## Pb₄S₃Te (Cm, #8), substitutional Sb impurity at the Pb site (Sb_Pb) (site 2 of 3), 25% Sb
HSE06 results
computed largest E_g near the Fermi energy: 0.657 eV
computed HOMO-LUMO gap: 0.000 eV

## Ag₂CdZn₃Ga₂S₈ (P1, #1), substitutional Cl impurity at the S site (Cl_S) (site 2 of 8), 1 in 16
optPBE-vdW results
computed largest E_g near the Fermi energy: 1.029 eV
computed HOMO-LUMO gap: 0.000 eV

## O1-NiO₂ (P-3m1, #164)
HSE06+D3(BJ) results
computed largest E_g near the Fermi energy: 2.740 eV
computed HOMO-LUMO gap: 2.740 eV

## SrB₂MnO₆ (R-3, #148), neutral Sr vacancy (V_Sr), 40-atom cell
SCAN+rVV10 results
computed largest E_g near the Fermi energy: 2.251 eV
computed HOMO-LUMO gap: 0.000 eV

## InSnTe, Ga substituting for Sn in a sheet, 1 in 8
HSE06 results
computed largest E_g near the Fermi energy: 0.653 eV
computed HOMO-LUMO gap: 0.000 eV

## Zn₄S₃Se (Cm, #8), neutral S vacancy (V_S) (site 5 of 6), 32-atom cell
HSE06 results
computed largest E_g near the Fermi energy: 2.261 eV
computed HOMO-LUMO gap: 2.261 eV

## intermetallic CsKZnSn (Ama2, #40), neutral Cs vacancy (V_Cs), 32-atom cell
HSE06 results
computed largest E_g near the Fermi energy: 0.906 eV
computed HOMO-LUMO gap: 0.000 eV

## triclinic CaGe₂O₅, substitutional Ru impurity at the Ge site (Ru_Ge) (site 3 of 3), 1 in 8
HSE06 results
computed largest E_g near the Fermi energy: 2.909 eV
computed HOMO-LUMO gap: 2.909 eV

## GaAl5As4Sb2 (P2), Se substituting for As (site 3 of 3), 25% Se
r²SCAN results
computed largest E_g near the Fermi energy: 0.987 eV
computed HOMO-LUMO gap: 0.000 eV

## Ag₂AlBO₄ (I-4, #82), substitutional In impurity at the Al site (In_Al), 1 in 4
DD-RSH-CAM results
computed largest E_g near the Fermi energy: 3.422 eV
computed HOMO-LUMO gap: 3.422 eV

## Na₂Li₂SrP₂ (sodium lithium strontium phosphide) (R-3m, #166)
HSE06 results
computed largest E_g near the Fermi energy: 1.796 eV
computed HOMO-LUMO gap: 1.796 eV

## Ga₅P₄Sb (Cm, #8)
r²SCAN results
computed largest E_g near the Fermi energy: 1.156 eV
computed HOMO-LUMO gap: 1.156 eV

## Cd₂GeSiP₄ (I-4, #82), substitutional Sn impurity at the P site (Sn_P), 1 in 20
HSE06 results
computed largest E_g near the Fermi energy: 0.742 eV
computed HOMO-LUMO gap: 0.600 eV
total magnetization of the cell: 1 μB
largest local spin magnetic moment μ_spin: 0.183 μB

## Co₄B₆O₁₃ (I-43m, #217), neutral interstitial Cu (Cuᵢ), 46-atom cell
HSE12 results
remark: not the ground state
computed largest E_g near the Fermi energy: 2.903 eV
computed HOMO-LUMO gap: 2.903 eV
total magnetization of the cell: 23 μB
largest local spin magnetic moment μ_spin: 2.645 μB

## Na₂SrSnI₆ (sodium strontium tin iodide) (R3, #146), substitutional Li impurity at the Na site (Li_Na) (site 2 of 2), 1 in 6
HSE06 results
computed largest E_g near the Fermi energy: 3.706 eV
computed HOMO-LUMO gap: 3.706 eV

## Mg₂ZnSn₅O₈ (magnesium zinc tin oxide) (Pmm2, #25), substitutional In impurity at the Mg site (In_Mg) (site 2 of 2), 1 in 4
vdW-DF2 results
computed largest E_g near the Fermi energy: 1.078 eV
computed HOMO-LUMO gap: 0.000 eV

## cubic Sc₂O₃ (Ia-3, #206), substitutional H impurity at the O site (H_O), 1 in 24
HSE06 results
computed largest E_g near the Fermi energy: 4.331 eV
computed HOMO-LUMO gap: 1.172 eV
total magnetization of the cell: 1 μB
largest local spin magnetic moment μ_spin: 0.149 μB
experimental value: undoped Sc2O3 (cubic, Ia-3): band gap 6.0 eV

## CaLaCuSe2Te (Cmcm)
DD-RSH-CAM results
computed largest E_g near the Fermi energy: 1.853 eV
computed HOMO-LUMO gap: 1.853 eV

## Ag₃NO₃Se (R3c, #161), substitutional Mn impurity at the Ag site (Mn_Ag), 1 in 12
DD-r²SCANH results
remark: doubtful: the moment doesn't fit the electron count, so bands are partly filled on this k-mesh
computed largest E_g near the Fermi energy: 1.355 eV
computed HOMO-LUMO gap: 0.000 eV
total magnetization of the cell: 4.75 μB
largest local spin magnetic moment μ_spin: 4.300 μB

## Na2MnSiSe4 (P-4)
GW (G0W0 from r²SCAN) results
computed largest E_g near the Fermi energy: 3.274 eV
computed HOMO-LUMO gap: 3.274 eV

## Hf₂TiGeO₈ (Pmmm, #47), neutral O vacancy (V_O) (next to 1 Hf and 2 Ti), 36-atom cell
RS-DDH results
remark: doubtful: the moment doesn't fit the electron count, so bands are partly filled on this k-mesh
computed largest E_g near the Fermi energy: 1.918 eV
computed HOMO-LUMO gap: 0.000 eV
total magnetization of the cell: 1 μB
largest local spin magnetic moment μ_spin: 0.628 μB

## 2H-YCuO2 (P63/mmc)
HSEsol results
computed largest E_g near the Fermi energy: 3.925 eV
computed HOMO-LUMO gap: 3.925 eV
experimental value: YCuO2 (phase not stated): optical gap 3.5 eV

## InSbSe (Cm, #8), substitutional Te impurity at the Se site (Te_Se) (site 2 of 2), 1 in 12
r²SCANh results
computed largest E_g near the Fermi energy: 1.661 eV
computed HOMO-LUMO gap: 1.661 eV

## ZnInNO (Pmc2₁, #26), substitutional Sn impurity at the In site (Sn_In), 1 in 8
HSE06 results
computed largest E_g near the Fermi energy: 0.819 eV
computed HOMO-LUMO gap: 0.000 eV